DFT results

At the r2SCAN+rVV10 level, C₂₀Sb₃O₂F₅ (P1) shows a density of 3.07 g/cm³, an energy above competing phases of 41 meV/atom and a cohesive energy of 6.44 eV/atom. At the r2SCAN level, Zn₃H₂Cl₄ (Fdd2) shows a density of 2.54 g/cm³, an energy above competing phases of 26 meV/atom and a cohesive energy of 2.48 eV/atom. At the r2SCAN+U level, Sr₂VWO₆ (I4/m) shows a density of 6.82 g/cm³ and an energy above competing phases of -18 meV/atom. According to r2SCAN, MnCrVS₃ (Cc) has a density of 4.31 g/cm³ and a cohesive energy of 4.44 eV/atom. According to PBE, V₃Mn (Pm3̄n) has a density of 6.78 g/cm³, an energy above competing phases of 30 meV/atom, a cohesive energy of 5.13 eV/atom and a states at Fermi level of 1.00 per eV per atom. According to r2SCAN+rVV10, perovskite NaWO₃ has a density of 7.31 g/cm³, a cohesive energy of 5.94 eV/atom and a states at Fermi level of 0.19 per eV per atom. According to r2SCAN, Mn₃GeN₄ (I4̄2m) has a density of 5.32 g/cm³, an energy above competing phases of 108 meV/atom, a cohesive energy of 4.48 eV/atom and a states at Fermi level of 0.25 per eV per atom. According to r2SCAN+rVV10, rhenium(IV) chloride (P2/c) has a density of 4.47 g/cm³ and a cohesive energy of 3.53 eV/atom. According to r2SCAN+rVV10, GdPtBi (F-43m) has a density of 12.33 g/cm³, an energy above competing phases of -141 meV/atom, a cohesive energy of 5.43 eV/atom and a states at Fermi level of 0.01 per eV per atom. At the PBE level, Lu3Se2SI3 (Pmmn) shows a density of 5.20 g/cm³, an energy above competing phases of -1 meV/atom and a cohesive energy of 4.42 eV/atom. At the PBE level, Mn₄Ni₃Pd₅ (Pmmm) shows a density of 9.36 g/cm³, an energy above competing phases of 51 meV/atom, a cohesive energy of 4.20 eV/atom and a states at Fermi level of 0.79 per eV per atom. At the r2SCAN level, Rb₂Yb₂Pt₇ (P3̄m1) shows a density of 12.34 g/cm³, a cohesive energy of 4.82 eV/atom and a states at Fermi level of 1.29 per eV per atom. At the r2SCAN level, Np₃Ni₂₀B₆ (Fm3̄m) shows a density of 10.44 g/cm³, an energy above competing phases of 33 meV/atom, a cohesive energy of 5.23 eV/atom and a states at Fermi level of 0.54 per eV per atom. At the PBE level, TiW₄ (R3̄m) shows a density of 16.23 g/cm³, an energy above competing phases of -38 meV/atom, a cohesive energy of 7.87 eV/atom and a states at Fermi level of 0.42 per eV per atom. At the r2SCAN level, CoAsTe (Pbca) shows a density of 7.90 g/cm³, an energy above competing phases of 1 meV/atom and a cohesive energy of 3.51 eV/atom. At the PBE level, MgCoGa₂ (P4̄2₁m) shows a density of 5.38 g/cm³, an energy above competing phases of 34 meV/atom and a cohesive energy of 3.18 eV/atom.